DFT results

Measurements on Ti5Si3 (P63/mcm) find a formation enthalpy of -138 kcal/mol (298 K). According to vdW-DF3-opt2, hexagonal Ti₅Si₃ has an enthalpy of formation of -0.8 eV per atom.
As measured, TlBr (Pm-3m) has a zone-centre LO phonon of 101 cm⁻¹ (infrared reflectivity oscillator fit). At the PBE0 level, CsCl-type TlBr in No. 221 shows a frequency of the highest optical mode at Γ with LO–TO splitting of 106 cm⁻¹ and a long-wavelength LO phonon frequency ω_LO of 106 cm⁻¹.